When MnBiO2Cl (Cm, monoclinic) is calculated with r2SCAN+rVV10, the crystal density is 6.09 g/cc and the cohesive energy is 3.98 eV/atom.
When BiEu2O2 (I4/mmm, tetragonal) is calculated with r2SCAN, the formation energy is -2.42 eV/atom.
We ran HSE06 on AuTeBr7 (P-1, triclinic) and found that its computed VBM–CBM gap is 1.84 eV.
When CaTlI3 (Imma, orthorhombic) is calculated with HSEsol, the magnetization M is 0.00 μB per atom.
We ran PBE on sulvanite-type TaCu3Te4 and found that its magnetization M is 0.00 μB per atom.
We ran HSE06 on V3Li2O7 (P1, triclinic) and found that its computed VBM–CBM gap is 2.77 eV.
When ZrPtGa (F-43m) is calculated with r2SCAN, the crystal density is 9.88 g/cc, the cohesive energy is 5.67 eV/atom and the DOS at E_F is 1.106 per eV per atom.
When Li2KP (Pmmn, orthorhombic) is calculated with HSE06, the formation energy is -0.62 eV/atom.
When NaAs (P2_12_12_1, orthorhombic) (start: r²SCAN) is calculated with G₀W₀@r2SCAN, the lowest direct QP gap from one-shot GW starting from r2SCAN is 1.46 eV and the r2SCAN-based G0W0 direct–fundamental gap difference is 0.05 eV.
When In2MgSe4 (P-42m, tetragonal) is calculated with an optimally tuned hybrid (PBE-based, with a spin-orbit correction), the computed energy difference ΔE_g between the smallest direct and fundamental band gaps using the optimally tuned (OT) hybrid is 0.00 eV.
We ran r2SCAN on CuLaSrO4 (I4mm, tetragonal) and found that its computed min. direct gap is 0.68 eV.
When BaMnFe3O7 (Cc) is calculated with r2SCAN+U, the atomic volume is 13.3 Å^3/atom.
We ran r2SCAN on Be2Al2O5 (C2221) and found that its formation energy is -3.03 eV/atom.
When CoNiCa2N2 (Pmmm, orthorhombic) is calculated with r2SCAN, the formation energy is -0.74 eV/atom.
When Al7Ce2Sb10 (P-4m2, tetragonal) is calculated with PBE, the crystal density is 5.00 g/cc, the energy relative to the most stable decomposition products is 34 meV/atom, the cohesive energy is 3.47 eV/atom and the DOS at E_F is 1.00 per eV per atom.
When U2BC (P2_1/m, monoclinic) (NM calculation) is calculated with r2SCAN, the crystal density is 14.85 g/cc, the cohesive energy is 6.35 eV/atom and the DOS at E_F is 1.651 per eV per atom.
We ran r2SCAN on Al3PSe3 (Cm, monoclinic) and found that its atomic volume is 23.5 Å^3/atom.
When CdHgTe2 (P2_12_12_1, orthorhombic) is calculated with r2SCAN+rVV10, the compression modulus is 22 GPa.
When BiSb3Cl2 (Pnma, orthorhombic) is calculated with HSEsol, the computed VBM–CBM gap is 0.91 eV.
When Tl2ThCl6 (P-3m1) is calculated with PBE, the formation energy is -1.72 eV/atom.
We ran r2SCAN+rVV10 on TlCsCl3 (P2_1/c, monoclinic) and found that its crystal density is 4.39 g/cc, its energy relative to the most stable decomposition products is 13 meV/atom and its cohesive energy is 3.04 eV/atom.
We ran r2SCAN on L21 InPd2U and found that its atomic volume is 20.1 Å^3/atom.
When PbTlI3 (Cmcm, orthorhombic) is calculated with DD-RSH-CAM with spin-orbit coupling, the computed smallest vertical gap relative to the band gap E_g, both from DD-RSH-CAM is 0.00 eV.
When Ga2NiCo (P4/mmm, tetragonal) is calculated with r2SCAN, the crystal density is 9.02 g/cc, the energy relative to the most stable decomposition products is 35 meV/atom, the cohesive energy is 4.04 eV/atom and the DOS at E_F is 0.35 per eV per atom.